With r2SCAN, we obtain for orthorhombic CaLaIrZn (Amm2) an E_form of -0.54 eV/atom. With MS1, we obtain for orthorhombic Co₂CuNi₂Al₅ (Amm2) (remark: doubtful: it includes the strain energy of another functional's geometry) an E_form of -0.60 eV/atom. Calculations on rhombohedral CaAu₄As₂ (R-3m) with HSE06 (remark: doubtful: it includes the strain energy of another functional's geometry) yield an E_form of -0.31 eV/atom. With rev-vdW-DF2, we obtain for monoclinic NbTe₃ (P2₁/m) an E_form of -0.31 eV/atom. Calculations on Ga2ScAl3N4P2 (Cm) with HSE06 yield an E_form of -0.77 eV/atom. With PBEsol, we obtain for orthorhombic BaPbAl₄Se₄Te₄ (C222) an E_form of -0.80 eV/atom. Calculations on monoclinic Pt₁₀CuNi (P2/m) with PET-OMat-S (machine-learned potential) yield an E_form of -0.01 eV/atom. Calculations on trigonal CaSnSeO₆ (P312) with WC (remark: doubtful: it includes the strain energy of another functional's geometry) yield an E_form of -1.60 eV/atom. Calculations on trigonal Lu₂Pt₃PdGa₂ (P3m1) with MACE-MPA-0 (machine-learned potential) yield an E_form of -1.06 eV/atom. With PBEsol, we obtain for monoclinic Rb₂Sn₃Te₅ (C2/m) an E_form of -0.49 eV/atom. With r2SCAN, we obtain for CoNi12Cu3 (P4/mmm) an E_form of 0.04 eV/atom. Calculations on CoCuAl2 (Cmme) with N12 yield an E_form of -0.41 eV/atom. Calculations on cubic MgScPdNi (F-43m) with r²SCAN-L yield an E_form of -0.55 eV/atom. Calculations on AuTePSe (R3m) with r2SCAN yield an E_form of 0.18 eV/atom. With PET-OMat-S (machine-learned potential), we obtain for tetragonal ZnHgSi₂P₄ (I-4) an E_form of -0.19 eV/atom. With SevenNet-l3i5 (machine-learned potential), we obtain for rhombohedral Pb₄CdS₃Se₂ (R3m) an E_form of -0.53 eV/atom. Calculations on monoclinic PdGeS₄ (P2/m) with rev-vdW-DF2 yield an E_form of -0.38 eV/atom. Calculations on trigonal ordered Mg₀.₅Zn₀.₅Se (P3m1) with PBEsol+D3 yield an E_form of -0.88 eV/atom. Calculations on Cs3Na3Bi2 (P3m1) with PBEsol yield an E_form of -0.37 eV/atom. With r2SCAN, we obtain for tetragonal Ti₂CrIr₂CuGa₂ (P-4m2) (remark: doubtful: it includes the strain energy of another functional's geometry) an E_form of -0.60 eV/atom. With AM05, we obtain for tetragonal Mg₄NiSTe₄ (I-4) (remark: doubtful: it includes the strain energy of another functional's geometry) an E_form of -0.63 eV/atom. Calculations on tetragonal CdPb₃S₂SeTe (I4mm) with r2SCAN yield an E_form of -0.58 eV/atom. With SevenNet-0 (machine-learned potential), we obtain for Ta4IrZn3 (Pmmm) an E_form of -0.16 eV/atom. With HSE06, we obtain for cubic Ag₇Pb (Fm-3m) an E_form of 0.04 eV/atom. With SevenNet-0 (machine-learned potential), we obtain for ZrFeRh4 (F-43m) an E_form of -0.22 eV/atom. With r²SCAN-L, we obtain for tetragonal Mg₄Pt₃Cd (P4/mmm) (remark: doubtful: it includes the strain energy of another functional's geometry) an E_form of -0.67 eV/atom. With LAK, we obtain for rhombohedral MgLa₂MoO₆ (R-3) (remark: doubtful: it includes the strain energy of another functional's geometry) an E_form of -3.20 eV/atom. With PBEsol, we obtain for tetragonal AuCuBi₂O₂Se₂ (P-4m2) an E_form of -0.63 eV/atom. With vdW-DF-C09, we obtain for hexagonal Hf₃Zr₃PtSb₂ (P-62m) (remark: doubtful: it includes the strain energy of another functional's geometry) an E_form of -0.73 eV/atom. With rev-vdW-DF2, we obtain for tetragonal Co₂NiAl (P4/mmm) (remark: doubtful: it includes the strain energy of another functional's geometry) an E_form of -0.26 eV/atom. With r2SCAN, we obtain for monoclinic BaZnIn (C2/m) an E_form of -0.41 eV/atom. Calculations on monoclinic C₁₈Cl₁₂ (C2/c) with LDA (remark: doubtful: it includes the strain energy of another functional's geometry) yield an E_form of -0.01 eV/atom.